Calculated properties

crystal & symmetry & system & theory & work function [eV] \\
\hline
TbAl$_4$(011) surface & Imma & outermost layer a half layer of Al, subsurface Tb & r²SCAN & 3.20 \\
CePt4In & F-43m & (111) surface, ending in half a plane of Ce over 3 Pt & r²SCAN & 2.70 \\